Computed values

GGA-PBEsol run on Mg6SnO8 (Fm-3m, no. 225) finished: E_form = -2.51 eV atom⁻¹
LDA run on Ti3TaC2 (R-3m) finished: E_form = -0.70 eV atom⁻¹